compound & symmetry & method & bulk modulus [GPa] \\
\hline
hexagonal LaPd$_2$Al & P6$_3$/mmc, #194 & SevenNet-l3i5 (machine-learned potential) & 91 \\
cubic Ca$_4$Co & Pm$\bar{3}$m, #221 & HISS & 27 \\
KGeAs & P63mc & PET-OMAD-S (machine-learned potential) & 33 \\
cubic PdAl$_2$ & Fm$\bar{3}$m, #225 & PET-OMAD-S (machine-learned potential) & 122 \\
cubic In$_4$Co$_4$BiSb$_3$ & P$\bar{4}$3m, #215 & MACE-MPA-0 (machine-learned potential) & 72 \\
rhombohedral Ga$_2$Al$_5$As$_2$Sb$_5$ & R3m, #160 & PET-OMat-S (machine-learned potential) & 51 \\
orthorhombic Ba$_2$SrO$_3$ & Immm, #71 & SevenNet-0 (machine-learned potential) & 68 \\
hexagonal Ti$_2$WC$_2$Si & P6$_3$mc, #186 & PET-OMAD-S (machine-learned potential) & 204 \\